Formula & Space group & System & Functional & Remark & Result \\
\hline
non-crystalline In-Ga oxide of metal composition In:Ga = 1:1 & - & In atom (neighbours O at 2.05, 2.07, 2.08, 2.21 and 2.23 Å; nearest metal In at 2.94 Å; 4.87 Å from the defect) at an O vacancy holding two H (charge +1; as H2; the missing O was bonded to 1 In and 2 Ga; nearest metals Ga at 1.8 Å, In at 2.1 Å, Ga at 3.0 Å, Ga at 3.0 Å and Ga at 3.2 Å) & HSE06 on r²SCAN geometries & not checked against measurements; a learned potential made the glass; it may ionize in a larger cell; this method's Ga and In couplings were 30 to 70% too small in two measured radicals; the isotropic part lacks core polarization; this form is never the stable one in HSE06 & ¹¹⁵In Fermi contact hyperfine coupling 151 MHz; principal value of A(¹¹⁵In) with the smallest magnitude 148 MHz; A$_{mid}$(¹¹⁵In) (hyperfine principal value of intermediate magnitude) 148 MHz; ¹¹⁵In hyperfine interaction along the principal axis of strongest coupling 156 MHz \\
In-Ga-Zn oxide (amorphous, 1:1:2 metal atomic ratio) & - & O atom (neighbours Ga at 1.86 Å (which has 4 O), Zn at 1.99 Å (4 O), In at 2.17 Å (4 O), Zn at 2.21 Å (5 O); 3.74 Å from the defect) at an O vacancy (charge 0; the missing O was bonded to 2 In and 2 Zn; nearest metals Zn at 1.7 Å, In at 1.8 Å, In at 2.5 Å, Zn at 2.6 Å and Zn at 3.5 Å) & r²SCAN with a full core hole & such values missed their lab check; a learned potential made the glass & O K-edge onset energy relative to that of the same atom in the defect-free cell 0.40 eV; O K-edge absorption centroid shift relative to the same atom without the defect -0.04 eV \\
the gas-phase protolysis MoCl4 + N2H4 → Mo(NH2NH)Cl3 + HCl & - & - & transition-state theory with Eckart tunneling on PW6B95-D3(BJ)//ωB97X-D3(BJ) & the same calculation in ωB97M-V missed its lab check on rates; overstated, as the saddle lies below the reactants & common logarithm of the high-pressure limiting rate coefficient in cm³ molecule⁻¹ s⁻¹ at 100 °C -12.2; common logarithm of the high-pressure limiting rate coefficient in cm³ molecule⁻¹ s⁻¹ at 200 °C -12.6; common logarithm of the high-pressure limiting rate coefficient in cm³ molecule⁻¹ s⁻¹ at 300 °C -12.8; common logarithm of the high-pressure limiting rate coefficient in cm³ molecule⁻¹ s⁻¹ at 400 °C -12.9 \\
conversion of adsorbed NbCl$_5$ and adsorbed SiCl$_3$ into adsorbed NbCl$_4$ and adsorbed SiCl$_4$ on Si-terminated NbSi$_2$(10$\bar{1}$2) & - & - & RPBE//rev-vdW-DF2 & the surface itself rearranges; a much lower path may exist; further bonds break past the saddle & E$_{TS}$ − E$_{IS}$, with the reactants adsorbed separately as the initial state 1.53 eV \\
TiC & Fm-3m & B migration by the interstitial mechanism, at the highest saddle for diffusion in three dimensions, B next to 2 C & r2SCAN & - & QTAIM atomic charge q(B) 1.24 e; boron atomic volume V from Bader partitioning 3.7 Å^3 \\
bare Cu(111) versus amorphous SiO2 with 4.1 OH per nm² & - & initial uptake of HfCl4 after the inhibitor pyrrole (100 Pa; a full layer wherever it stays), precursor at 10 Pa & transition-state theory on rev-vdW-DF2//r²SCAN+rVV10 (no better than guessing on published processes) & this method missed its lab check on sticking probabilities; first steps on ideal surfaces, not a film's selectivity; one patch of a glass that a learned potential made; the limits are for a further step that takes 1 s or no time; the slab has a lower form; this approach missed its lab check on selectivity; uptake on Cu(111) is rough; uptake on SiO2 is rough & lower bound on the uptake rate on Cu(111) relative to that on SiO$_2$ at 150 °C, as log10 -8.7; lower bound on the uptake rate on Cu(111) relative to that on SiO$_2$ at 250 °C, as log10 -9.8; lower bound on the uptake rate on Cu(111) relative to that on SiO$_2$ at 350 °C, as log10 -10.1; upper limit of log10 of the uptake rate on Cu(111) over that on SiO$_2$ at 150 °C 0.1; upper limit of log10 of the uptake rate on Cu(111) over that on SiO$_2$ at 250 °C 0.4; upper limit of log10 of the uptake rate on Cu(111) over that on SiO$_2$ at 350 °C 0.9 \\
the gas-phase dissociation SiF3(NHMe) → SiF2(NHMe) + F & - & - & B2GP-PLYP-D3(BJ)//ωB97X-D3(BJ) & not checked against measurements & bond dissociation energy (BDE) at 0 K 6.95 eV \\
bare Mo(110) & - & reaction Ta(NMe2)5 → Ta(NMe2)4* + NMe2* (Ta(NMe2)5 = pentakis(dimethylamido)tantalum), 1.12 nm² cell & rev-vdW-DF2//r²SCAN+rVV10 & not checked against measurements & reaction energy with the products still adsorbed and the surface annealed, referenced to the separated reactants -2.87 eV \\